DFT results

[DFT (r2SCAN)] Tl2MoSe4 in C2: formation energy from the elements = -0.52 eV/atom
[r2SCAN+rVV10] ZnBe2Se3 in Cc: formation energy from the elements = -0.89 eV/atom
[DFT (r2SCAN)] Mn2Pd6B in P4/mmm: formation energy from the elements = -0.42 eV/atom
[DFT (r2SCAN)] Mg4SiN4 in Cmcm: formation energy from the elements = -0.96 eV/atom